DFT (r2SCAN) gives Ba₃Nb₄O₁₂ (P4mm, #99) a net magnetic moment μ of 0.0 Bohr magnetons per atom.
r²SCAN+rVV10 gives CeSnI₆ (P3̄1c, #163) a net magnetic moment μ of 0.0 Bohr magnetons per atom.
DFT (r2SCAN) gives FeReN₂ (P6₃/mmc, #194) a net magnetic moment μ of 0.8 Bohr magnetons per atom.
DFT-PBE predicts that NpRhSn (P-62m) has a net magnetic moment μ of 0.0 Bohr magnetons per atom.
r²SCAN+rVV10 predicts that Au₂SiS₄ (C2/m, #12) has a net magnetic moment μ of 0.0 Bohr magnetons per atom.
DFT (r2SCAN) predicts that YPt₅ (P6/mmm, #191) has a net magnetic moment μ of 0.0 Bohr magnetons per atom.
DFT-PBE predicts that CsCr5Te8 (C2/m) has a net magnetic moment μ of 0.2 Bohr magnetons per atom.
r²SCAN+rVV10 predicts that LiIrSe₂ (P3̄m1, #164) has a net magnetic moment μ of 0.0 Bohr magnetons per atom.
r²SCAN+U predicts that Li₂MnF₄ (P2₁/c, #14) has a net magnetic moment μ of 0.0 Bohr magnetons per atom.
DFT-PBE gives PrCuOSe (P4/nmm, #129) (remark: 4f moments left out) a net magnetic moment μ of 0.0 Bohr magnetons per atom.
DFT-PBE gives Li₆SrNiO₆ (R3̄m, #166) a net magnetic moment μ of 0.0 Bohr magnetons per atom.
r²SCAN+rVV10 predicts that YHBr (R3̄m, #166) has a net magnetic moment μ of 0.0 Bohr magnetons per atom.